First-principles data

## reaction Al(acac)(CH3)* → Al(acac)* + CH3* on Mo(321), acac: acetylacetonate
optB88-vdW//rev-vdW-DF2 results
remark: this method puts whole depositions too far uphill
reaction energy (each species adsorbed separately): -0.51 eV

## amorphous InGaZnO_x (In/Ga/Zn molar ratio 2/1/2), O atom (bonded to 2 In, 1 Ga and 1 Zn; 2.91 Å from the defect) at an O vacancy (charge 0; the missing O was bonded to 2 In and 2 Zn; nearest metals Zn at 1.6 Å, Zn at 1.7 Å, In at 1.9 Å, In at 2.6 Å and Ga at 3.4 Å)
r2SCAN results
remark: not checked against measurements; a learned potential made the glass; with the core hole its sign may differ
initial-state O 1s binding-energy shift (relative to its element's mean in the defect-free film): 0.06 eV
initial-state O 1s binding-energy shift (relative to the same atom without the defect): 0.00 eV

## splitting of CH$_{3}$CNCH$_{3}$* into CH$_{3}$NCCH$_{2}$* and H* on the Al$_{3}$Sc(111) facet
non-spin-polarized r2SCAN+rVV10//rev-vdW-DF2 in VASP results
remark: the same calculation in rev-vdW-DF2 missed its lab check; these minima needn't be the lowest
forward barrier from the local minimum just before the transition state: 0.883 eV
reverse barrier from the local minimum just after the transition state: 0.772 eV

## AlH2Cl adsorbed on Al/Rh-terminated RhAl(110)
r2SCAN+rVV10//rev-vdW-DF2 results
remark: the same calculation in rev-vdW-DF2 missed its lab check on binding energies
harmonic free energy of adsorption at 10 Pa (200 °C): -2.45 eV
harmonic free energy of adsorption at 10 Pa (300 °C): -2.22 eV
harmonic free energy of adsorption at 10 Pa (400 °C): -1.98 eV

## clean 2×1 two-atomic-layer Ge film on Si(001), reaction SiH4(g) → SiH3* + H* (dissociative adsorption) at the two atoms of one dimer (bare Ge and bare Ge), 2.36 nm² cell
HSE06-D3(BJ)//r2SCAN+rVV10 results
remark: not checked against measurements
adsorption energy before reaction (negative if bound): -0.43 eV
reaction energy (from the separated reactants to the product): -1.60 eV

## reaction Mo((CH3)3CN)2(N(CH3)2)2(g) + Si2H6(g) → MoSi2(s) + (CH3)3CNH2(g) + CH3C(CH2)CH3(g) + 2 CH3NCH2(g) + 2 H2(g) + NH3(g)
ωB97M(2) with measured sublimation enthalpies and rev-vdW-DF2's formation energy of the solid results
remark: the same calculation in ωB97M-V missed its lab check
reaction enthalpy at 298 K: -1.08 eV

## amorphous TiO2 with 4.1 OH per nm², reaction C5H13O2Si* + H* → C3H8 + C2H6O2Si* at a full inhibitor layer of trimethoxy(propyl)silane (bound by Si(nPr)(OMe)3 + H* → SiC5H13O2* + CH4O; 2.0 per nm²), 1.46 nm² cell
ωB97M-V//r2SCAN+rVV10 results
remark: r2SCAN+rVV10 missed its lab check on layers' densities and losses; one patch of a glass that a learned potential made; other bonds change too
reaction energy (to the adsorbed products): 0.09 eV
reaction energy (to the separated products): 0.42 eV
desorption energy of the gaseous product: 0.33 eV

## HfO2/SiO2 on Si(110), Si atom (bonded to 3 O at 1.62 to 1.64 Å and 1 Si at 2.36 Å; 1.3 Å from the defect's centre; 2.3 Å into the amorphous SiO2 from the SiO2/HfO2 interface nearest the channel's upper face) at an O vacancy (charge 0; 1.6 Å into the amorphous SiO2 from the SiO2/HfO2 interface nearest the channel's upper face) in a stack
PBEsol ΔSCF on HSE06 geometries results
remark: atoms' shifts narrowly missed their lab check; one small model of the interface; the frozen core made Si's shifts 12% too large in test molecules; includes this model's interface dipole
core-level Si 2p binding-energy shift (relative to the mean line inside the Si without the defect): 2.89 eV
initial-state part of the Si 2p shift (relative to the mean line inside the Si without the defect): 1.38 eV
final-state (screening) part of the Si 2p shift (relative to the mean line inside the Si without the defect): 1.51 eV